Calculated properties

* ordered Ge0.25Si0.75O2 in Immm, #71, applied [010]–[100] shear of +6.75%: GGA-PBE strain-induced change in total energy 25.45 meV per atom, σ_shear 14.20 GPa
* tetragonal zirconium oxide sulfide in P4/nmm, #129, -1% equibiaxial strain in (001): SevenNet-l3i5 (machine-learned potential) strain-induced change in total energy 2.384 meV per atom, mean in-plane stress (negative in compression) -2.730 GPa
* ordered Hg0.8Zn0.2Se in R3m, #160, -2% [0001] uniaxial strain: GGA-PBEsol strain-induced change in total energy 2.245 meV per atom, tension-positive uniaxial stress -1.268 GPa
* ordered Hf0.5Ti1.5CN in Pmm2, #25, -3% [010] uniaxial strain: GFN1-xTB (tight binding) strain-induced change in total energy 10.63 meV per atom, tension-positive uniaxial stress -12.58 GPa
* CoMnO6Sr2 in P4/mmm, #123, -2.4% equibiaxial strain in (100): MACE-MPA-0 (machine-learned potential) strain-induced change in total energy 7.420 meV per atom, mean in-plane stress (negative in compression) -4.481 GPa
* ordered In0.5Al0.5As0.25P0.25Sb0.5 in Pmm2, #25, -1.5% [100] uniaxial strain: PET-MAD-S 1.6 (machine-learned potential) strain-induced change in total energy 1.411 meV per atom, tension-positive uniaxial stress -1.076 GPa
* trigonal Te in P3121, -1% biaxial strain in the (0001) plane: PBE+D4 strain-induced change in total energy 0.912 meV per atom, mean in-plane stress (negative in compression) -0.467 GPa
* ordered Ga0.5Al0.5P in P3m1, #156, +2% [1-100] uniaxial strain: GGA-PBE strain-induced change in total energy 3.293 meV per atom, tension-positive uniaxial stress 2.515 GPa
* S2Se2SnTa in P3m1, #156, (0001) plane strained biaxially by -2.4%, remaining dimensions unchanged: optB88-vdW (remark: doubtful) strain-induced change in total energy 13.88 meV per atom
* silicon(IV) oxide in Pna21, #33, +0.8% [001] uniaxial strain: optB88-vdW strain-induced change in total energy 0.189 meV per atom, tension-positive uniaxial stress 0.585 GPa
* AuCuSn2 in Pmma, -3% uniaxial strain along [010]: SevenNet-0 (machine-learned potential) strain-induced change in total energy 1.799 meV per atom, tension-positive uniaxial stress -0.893 GPa
* carbon in Fd-3m, #227, (111) plane strained biaxially by +1.5%, remaining dimensions unchanged: PET-OMat-S+D3(BJ) (machine-learned potential) strain-induced change in total energy 9.396 meV per atom, mean in-plane stress (negative in compression) 17.27 GPa
* Sc3InAlN5 in R3m, +3% biaxial strain in the (0001) plane: PET-OMat-S+D3(BJ) (machine-learned potential) strain-induced change in total energy 26.93 meV per atom, mean in-plane stress (negative in compression) 12.61 GPa
* Ge3LaRh in I4mm, #107, +1.2% equibiaxial strain in (110): MACE-MPA-0 (machine-learned potential) strain-induced change in total energy 2.837 meV per atom, mean in-plane stress (negative in compression) 1.857 GPa
* 2H-carborundum in P63mc, #186, +1.5% equibiaxial strain in (10-10): Vashishta (force field) strain-induced change in total energy 6.117 meV per atom, mean in-plane stress (negative in compression) 6.250 GPa
* MoSSe, two-dimensional (2D) nanosheet, uniaxial strain εxx = +3.6%, x ∥ shortest lattice vector: PBE+rVV10L strain-induced change in total energy 12.48 meV per atom, uniaxial stress (tension positive) 3.603 N/m
* ordered Sr0.5Ca0.5TiO3 in P4mm, #99, +3.6% equibiaxial strain in (001): rigid-ion Morse (force field) (remark: doubtful) strain-induced change in total energy 23.93 meV per atom, mean in-plane stress (negative in compression) 8.540 GPa
* Al4As3Ga2Sb3 in Cm, #8, applied [100]–[010] shear of +2.25%: MACE-MPA-0 (machine-learned potential) strain-induced change in total energy 1.583 meV per atom, σ_shear 0.852 GPa
* cobalt(II) tantalate in C2/m, #12, -2.4% equibiaxial strain in (001): CHGNet 0.3.0 (machine-learned potential) strain-induced change in total energy 8.959 meV per atom, mean in-plane stress (negative in compression) -4.699 GPa
* Zn5S2Te3 in R3m, -1.5% uniaxial strain along [1-100]: Stillinger-Weber (force field) strain-induced change in total energy 2.016 meV per atom, tension-positive uniaxial stress -1.730 GPa
* Al2Ni3Ti3 in Pm, #6, +2% [001] uniaxial strain: PET-OMat-S (machine-learned potential) strain-induced change in total energy 2.490 meV per atom, tension-positive uniaxial stress 2.783 GPa
* ordered ZnGa0.5Al1.5O4 in Cm, #8, (010) plane strained biaxially by -4.5%, remaining dimensions unchanged: DFT-LDA strain-induced change in total energy 65.67 meV per atom, mean in-plane stress (negative in compression) -25.66 GPa
* K3P in P63/mmc, +5.4% shear strain between [1-100] and [0001]: GGA-PBE strain-induced change in total energy 1.702 meV per atom, σ_shear 0.281 GPa
* ordered GeS0.25Se0.5Te0.25 in Pm, #6, [010] axis strained by -3%, remaining dimensions unchanged: rev-vdW-DF2 strain-induced change in total energy 6.401 meV per atom, tension-positive uniaxial stress -2.795 GPa
* Ru2FeSn in Fm-3m, -1.2% biaxial strain in the (001) plane: SevenNet-l3i5 (machine-learned potential) strain-induced change in total energy 1.580 meV per atom, mean in-plane stress (negative in compression) -1.404 GPa
* ordered In0.5Al0.5N in P3m1, #156, [1-100] axis strained by +2.25%, remaining dimensions unchanged: PET-OMat-S (machine-learned potential) strain-induced change in total energy 5.207 meV per atom, tension-positive uniaxial stress 5.535 GPa
* Mo2NbW3 in Amm2, #38, [010] axis strained by +2.25%, remaining dimensions unchanged: r²SCAN strain-induced change in total energy 10.83 meV per atom, tension-positive uniaxial stress 9.550 GPa
* ordered Ge1.5Si1.5N4 in P-6, #174, +1% equibiaxial strain in (0001): optB88-vdW strain-induced change in total energy 3.384 meV per atom, mean in-plane stress (negative in compression) 4.498 GPa
* C4MoTaZr2 in C2/m, #12, -1.5% equibiaxial strain in (100): PET-OMat-S (machine-learned potential) strain-induced change in total energy 8.900 meV per atom, mean in-plane stress (negative in compression) -8.299 GPa
* ordered Sn0.5Si0.5O2 in P21, #4, +2% equibiaxial strain in (001): GGA-PBE strain-induced change in total energy 1.520 meV per atom, mean in-plane stress (negative in compression) 0.635 GPa
* KLaO6Ti2 in Amm2, #38, +1% [100] uniaxial strain: GGA-PBEsol strain-induced change in total energy 0.948 meV per atom, tension-positive uniaxial stress 2.620 GPa
* Ag4TeO5 in P-1, +2% biaxial strain in the (010) plane, other dimensions held: GGA-PBEsol strain-induced change in total energy 4.296 meV per atom, mean in-plane stress (negative in compression) 2.744 GPa